Computed values

| crystal | symmetry | case | method | remark | result |
|---|---|---|---|---|---|
| (001) silicon with a Si₄O₅N₂ overlayer | - | Si dangling bond (backed by three Si, a model of the Pb1 centre) with added SH near the interface, 1.1 Å into the Si from interface 2 | HSE06 | one site in one model | net spin polarization N↑ − N↓ in charge state +1 1 μB; maximum on-site spin moment from Hirshfeld partitioning, on S, charge state +1 0.24 μB |
| gas-phase EI fragmentation pathway YF₃ + e⁻ → YF₂ + F⁺ + 2e⁻ | - | - | B2GP-PLYP-D3(BJ)//ωB97X-D3(BJ) | not checked against measurements | thermodynamic threshold (T = 0 K) 24.00 eV |
| InGaZnO₄ (amorphous, low density, 5.24 g/cm³) | - | O atom (neighbours Ga at 1.85 Å (which has 4 O), Zn at 1.98 Å (4 O), Zn at 2.00 Å (4 O), Zn at 2.29 Å (4 O); 2.15 Å from the defect) at an O vacancy (charge +2; the missing O was bonded to 1 Ga and 2 Zn; nearest metals Zn at 1.9 Å, Zn at 2.0 Å, Ga at 2.2 Å, Zn at 3.3 Å and Ga at 3.5 Å) | r2SCAN with a full core hole | such values missed their lab check; a learned potential made the glass | O K-edge XAS onset shift vs. the same atom in the defect-free structure 0.22 eV; O K-edge XAS centroid shift vs. the same atom in the defect-free structure 0.10 eV |
| first transition state in the aqueous oxidation of the Ge-Si bond of GeH2(OH)-SiH3 (a cluster model of SiGe) by HO2⁻ | - | 3 further explicit waters, etchant at 1 mol/L, multistep oxidation; at this point: Si-O forms and H transfer | B3LYP-D4/C-PCM | - | length of the Ge–Si bond to the leaving group 2.391 angstrom; magnitude of the unstable-mode frequency 512 cm⁻¹ |
| HfZrO4 | Pc | Cu on Hf's site, an ordered alloy, in its lowest form at each charge | HSE06 | the supercell may bias an open shell's anisotropy; not checked against measurements | sensitivity of the defect formation energy to biaxial tensile strain in the (001) plane, charge state -2, electron chemical potential at the VBM 25 meV/%; formation energy change per unit tensile strain under [100] uniaxial stress, q = -2, EF at the valence band maximum 35 meV/% |
| amorphous In-Ga oxide (In:Ga = 1:1) | - | O atom (bonded to 1 In and 2 Ga; to 2 In and 2 Ga without the defect; 2.47 Å from the defect) at an O vacancy holding two H (charge 0; as two H on metals; the missing O was bonded to 1 In and 2 Ga; nearest metals Ga at 1.8 Å, In at 2.1 Å, Ga at 2.9 Å, Ga at 3.0 Å and Ga at 3.3 Å) | r2SCAN | not checked against measurements; a learned potential made the glass; includes a lasting rearrangement of the glass; with the core hole its sign may differ | O 1s XPS binding energy shift (initial-state approximation) referenced to the mean of all O sites in the defect-free film -0.04 eV; ΔEB(O 1s, initial state) with respect to the same site in the defect-free cell -0.18 eV |
| adsorbed HF on clean GaAs(110) | - | coverage 0.74 per nm², intact | ωB97M-V//r2SCAN+rVV10 | the same calculation in r2SCAN+rVV10 missed its lab check | adsorption energy (negative if bound) -0.51 eV |
| Al7BN8 | Cm | interstitial As, an ordered alloy | DD-RSH-CAM | - | shortest As–B bond length, q = -3 1.93 angstrom |